Computed values

ωB97M-V//ωB97X-D3(BJ) predicts that the gas-phase reaction HN(CH3)2 + SiCl(OSiH3)3 → HCl + Si(OSiH3)3(N(CH3)2) (second reactant: a molecular model of a chloride; surface modeled: silica) (remark: not checked against measurements) has a reaction Gibbs free energy (T = 200 °C, p = 1 bar) of 36.8 kJ mol⁻¹, a reaction Gibbs free energy (T = 300 °C, p = 1 bar) of 39.0 kJ mol⁻¹ and a reaction Gibbs free energy (T = 400 °C, p = 1 bar) of 41.1 kJ mol⁻¹.